crystal  case  method  remark  infrared intensity lost (per cell, as that of one line of the same height) [km/mol]
amorphous InGaZnO4 with a surface OH density of 6.9 nm⁻²  loss peak (mostly the antisymmetric C-H stretch of CH3 bonded to Si) in the infrared difference spectrum (after less before, reacting groups only, field normal to the surface, 20 cm-1 line width) of the step O-H* + O-SiMe2(NMe2)* → (O)2SiMe2* + HNMe2 (earlier: SiMe2(NMe2)2 binds at O-H and loses NMe2 as HNMe2), lateral cell size 1.2 nm²  r2SCAN+rVV10  not checked against measurements; one small patch, and a learned potential made the glass; the product may have lower forms  3.9
AlN(10-10) surface with each top-layer Al capped by one OH and each top-layer N by one H  loss peak (mostly the N-H stretch of weakly hydrogen-bonded NH bonded to three Al) in the infrared difference spectrum (after less before, reacting groups only, field normal to the surface, 20 cm-1 line width) of the step O-H* + MoO2Cl2 → O-MoO2Cl* + HCl, lateral cell size 0.9 nm²  r2SCAN+rVV10  not checked against measurements; the product may have lower forms  8.9